Compound; Symmetry; Case; Method; Remark; Result
Cs2I4Te; I4/mmm, No. 139; -; GGA-PBEsol; -; bulk modulus 8 GPa
Nb4PdTa5; P4/mmm, No. 123; neutral Pd antisite on the Nb site (8-fold site), 40-atom cell; GGA-PBEsol; -; density of states within about 0.4 eV of the Fermi level 0.987 states/eV per atom
cubic magnesium peroxide; -; Ti substitutional on Mg, 1 in 16; HSE; -; "lattice constant a 4.845 Å; mean distance from the doped site to its 6 nearest neighbours 2.102 Å; change in volume per atom 0.730 %"
H6AlO4I; C2/c; Ge substituting for Al, 1 in 4; PBEsol+D3(BJ); -; calculated gap between filled and empty levels 0.394 eV
Al2Cu3Zn; Imma, No. 74; neutral Zn antisite on the Cu site (14-fold site), 24-atom cell; GGA-PBEsol; -; density of states within about 0.4 eV of the Fermi level 0.214 states/eV per atom
Cs2LiTlCl6; Fm-3m; neutral Cs vacancy, 30-atom cell; HSE; doubtful; net spin moment of the cell 1 μB
(010) IrNi5 surface; Amm2, No. 38; 6.4 Å film; r²SCAN; -; "mean distance to the nearest neighbour 2.400 Å; distance between the film's outermost nuclei 5.075 Å; shortest distance between two atoms 2.362 Å"
Pd2B; Pnnm; (001) surface, 7.8 Å film; r²SCAN; -; surface energy 2.01 J/m2
In7Pd3; Im-3m, No. 229; Ta substitutional on In (7-fold site), 1 in 28; HSE; -; density of states within about 0.4 eV of the Fermi level 0.239 states/eV per atom
AlCaPt2Sc; I-4m2, No. 119; -; r2SCAN+rVV10; -; density of states within about 0.4 eV of the Fermi level 0.525 states/eV per atom
NbWS2Te2; -; sheet; r2SCAN+SOC; doubtful: the cells may differ in a second way, such as a distortion that only some of them made, so their differences needn't come from the stated change; density of states within about 0.4 eV of the Fermi level 0.498 states/eV per atom
PdPtSe3Te; Pc, No. 7; -; rev-vdW-DF2; -; density of states within about 0.4 eV of the Fermi level 0.322 states/eV per atom
(100) SnTe5 surface; P2/m, No. 10; 16.4 Å film; r²SCAN; -; "mean distance to the nearest neighbour 2.947 Å; distance between the film's outermost nuclei 14.74 Å; shortest distance between two atoms 2.828 Å"
TiNb2Mo; Fm-3m; (110) surface, 11.3 Å film; HISS; -; calculated band gap 0.00 eV
GaI4K2Na; P2/m, No. 10; Se substitutional on I (next to 2 Ga, 3 K and 1 Na), 25% Se; DFT-LDA; doubtful; "net spin moment of the cell 0.197 μB; largest spin moment on one atom 0.052 μB"
Cd3HgS6Zn2; P3m1, No. 156; In substitutional on Cd (site 1 of 3), 1 in 12; HSE; doubtful: it includes the strain energy of another functional's geometry; substitution energy 1.16 eV
(100) Ba2Bi2Mg surface; Cmc21, No. 36; 5.0 Å film; r2SCAN+D4+SOC; doubtful: it includes the strain energy of another functional's geometry; surface energy 0.59 J/m2
AgF5HSb; I4mm, No. 107; -; SevenNet-0 (machine-learned potential); -; highest zone-centre vibration of the computed cell 1739 cm⁻¹
InGa3Al4Sb8; C2; -; r²SCAN; -; electron effective mass 0.14 m_e
Si2Ta3; P4/mbm, No. 127; -; HSE; -; density of states within about 0.4 eV of the Fermi level 0.421 states/eV per atom
(100) NbO6Ta2 surface; P42/mnm, No. 136; 9.9 Å film; r²SCAN; -; ionization potential 5.08 eV
SnGe5Se5Te; P3m1; Bi substituting for Sn, 1 in 4; r2SCAN+rVV10+SOC; doubtful: it includes the strain energy of another functional's geometry; substitution energy 0.90 eV
SnH2F2; P21; Ga substituting for Sn, 1 in 6; GGA-PBEsol; -; net spin moment of the cell 1 μB
AsGaPt5; P4/mmm, No. 123; -; GGA-PBEsol; -; density of states within about 0.4 eV of the Fermi level 0.228 states/eV per atom
NbPd6Zn; P4/mmm; neutral Pd vacancy (next to 2 Nb, 8 Pd and 2 Zn), 32-atom cell, from the pure elements; GGA-PBEsol; -; formation energy 2.04 eV
AgAu4Cu2; Pbam, No. 55; neutral Au vacancy (11-fold site), 28-atom cell; r²SCAN; -; "mean outward shift of the defect site's first shell of neighbours -0.192 Å; largest shift of a host atom 0.807 Å"
AlHf2Zr; P4/mmm, No. 123; -; WC; -; density of states within about 0.4 eV of the Fermi level 0.820 states/eV per atom
(11-20) CrHfN3Ti surface; P3m1, No. 156; 7.7 Å film; HSE03; not the ground state; largest spin moment on one atom 2.856 μB
IrKS2; -; (11-20) surface slab, about 11 Å thick (on the ordered crystal's own axes); GGA-PBEsol; -; electron affinity 3.00 eV
Hf3Se8Ti; R-3m, No. 166; neutral Se self-interstitial, 24-atom cell; rev-vdW-DF2; doubtful: the cell, or its vacuum, may be too small for this result; density of states within about 0.4 eV of the Fermi level 0.179 states/eV per atom
CuHfS3Tl; Cmcm, No. 63; -; HSE; -; formation energy -1.14 eV/atom
(001) Cs2MoO2S2 surface; C2/c, No. 15; 8.7 Å film; DFT-LDA; -; surface energy 0.24 J/m2